| Formula | Case | Theory | Remark | Segregation energy from interstitial solution in bulk gold to the energetically most favourable site (negative if bound) [eV] |
|---|---|---|---|---|
| carbon at the [1-10] tilt Σ11 (113) symmetric coincidence-site-lattice grain boundary in FCC Au | areal solute density 1/0.71 nm⁻² | RPBE | the same calculation in r2SCAN missed its lab check | -0.43 |